DFT results

* VMgCuO4 (Cmcm): r2SCAN D_calc 4.39 g/cc, E_hull (compound itself excluded from the hull) 19 meV/atom, atomisation energy per atom 5.37 eV per atom